Crystal; Symmetry; Functional; Remark; Result
monoclinic lithium metastannate; -; r2SCAN; -; "electronic contribution to the dielectric constant 3.41; lowest optical phonon frequency at Γ 63 1/cm; highest optical phonon frequency for q → 0 including the nonanalytic term 682 1/cm"
CaHfN₂; R-3m; r2SCAN; -; "electronic contribution to the dielectric constant 8.10; lowest optical phonon frequency at Γ 127 1/cm; highest optical phonon frequency for q → 0 including the nonanalytic term 633 1/cm"
Bi₂Al₄O₉; Pbam; r2SCAN; -; "electronic contribution to the dielectric constant 3.95; lowest optical phonon frequency at Γ 62 1/cm; highest optical phonon frequency for q → 0 including the nonanalytic term 948 1/cm; mean polar phonon frequency 188 1/cm"
zircon-type lutetium vanadate; -; HSE06; -; "electronic contribution to the dielectric constant 3.83; lowest optical phonon frequency at Γ 105 1/cm; highest optical phonon frequency for q → 0 including the nonanalytic term 995 1/cm"
Zr3SnO8; P-1; r2SCAN; -; "electronic contribution to the dielectric constant 4.71; lowest optical phonon frequency at Γ 98 1/cm; highest optical phonon frequency for q → 0 including the nonanalytic term 792 1/cm"
hafnium tungstate (HfW₂O₈); C2/m; r2SCAN; relaxed again to a c axis 8% longer than its try's; "electronic contribution to the dielectric constant 3.66; lowest optical phonon frequency at Γ 42 1/cm"
Sr₂₃BeHf₄O₃₂; Cm; r2SCAN0; -; "electronic contribution to the dielectric constant 3.06; lowest optical phonon frequency at Γ 67 1/cm; highest optical phonon frequency for q → 0 including the nonanalytic term 884 1/cm"
PbMgO3; R3c; r2SCAN; -; "electronic contribution to the dielectric constant 5.29; lowest optical phonon frequency at Γ 134 1/cm; highest optical phonon frequency for q → 0 including the nonanalytic term 613 1/cm"
CTGS (catangasite); -; r2SCAN; -; "electronic contribution to the dielectric constant 3.28; lowest optical phonon frequency at Γ 52 1/cm; highest optical phonon frequency for q → 0 including the nonanalytic term 1038 1/cm"
Ba₂TiSi₂O₈; P4bm; r2SCAN; -; "electronic contribution to the dielectric constant 3.16; lowest optical phonon frequency at Γ 44 1/cm; highest optical phonon frequency for q → 0 including the nonanalytic term 1093 1/cm"
Cs3Sr2H7; I4/mmm; r2SCAN; -; "electronic contribution to the dielectric constant 2.96; lowest optical phonon frequency at Γ 32 1/cm; highest optical phonon frequency for q → 0 including the nonanalytic term 1133 1/cm"
nickel(II) stannate (NiSnO₃); R-3; HSE06; -; "electronic contribution to the dielectric constant 4.17; lowest optical phonon frequency at Γ 150 1/cm; highest optical phonon frequency for q → 0 including the nonanalytic term 672 1/cm"